formula & space group & method & remark & orientationally averaged effective hole mass (harmonic average) [m_0] \\
\hline
sodium hafnium oxide Na$_2$HfO$_3$ & C2/c & PBEsol & doubtful: two programs disagree under PBEsol & 2.710 \\